Simulation summary

Ga2AlP2As [P-3m1], at 3 GPa | r²SCAN | mean atomic volume 17 Å^3/atom